DFT results

At the r2SCAN ΔSCF on r2SCAN+rVV10 geometries level, a C atom (in CH3; bonded to 3 H, and to Ge of the surface) of reacted AlMe2Cl (split into CH3AlCl (on Ge) and CH3 (on Ge)) on clean Ge(100)-p(2×2) surface with asymmetric dimers (surface concentration Γ = 0.78 nm⁻²) (remark: its lab check passed, but had no case like this; other products may be lower) shows an EB(C 1s) (adsorbate-free surface E_vac = 0, calibrated to one experimental line) of 288.43 eV. At the PBEsol ΔSCF on r2SCAN+rVV10 geometries level, a C atom (bonded to 2 H and 2 C; C-C 1.52 Å) of gaseous butylphosphonic acid (BuPO3H2) (in the isolated-molecule limit) shows a C 1s BE (vs. E_vac, one-point calibration to experiment) of 290.77 eV and a C 1s chemical shift referenced to the carbon atom bonded to 4 H in the free CH4 molecule of -0.07 eV.